Computed values

## hafnium tantalum niobium nitride Hf$_{2}$Ta$_{3}$NbN$_{6}$ (P$\bar{6}$m2)
DFT (PBEsol) results
lattice parameter a: 2.992 Å
c-axis length: 16.60 Å
ρ$_{calc}$: 13.89 g/cm³
average distance from each atom to its closest neighbor: 2.197 Å

## BN (boron nitride) (Fmm2), -3% uniaxial strain along [010]
GFN1-xTB (tight binding) results
remark: doubtful
direction-averaged hole mass m$_{h}$ (harmonic mean): 1.373 mₑ

## Co$_{2}$Ni$_{5}$ intermetallic (Immm)
DFT (PBEsol) results
magnetization M: 0.91 Bohr magnetons per atom

## semi-Heusler copper manganese antimonide
CHGNet 0.3.0 (machine-learned potential) results
remark: not the ground state
polycrystalline longitudinal sound velocity: 3.915 km s⁻¹
speed of sound (shear waves, polycrystal): 1.244 km s⁻¹
Debye temperature (elastic): 159.1 K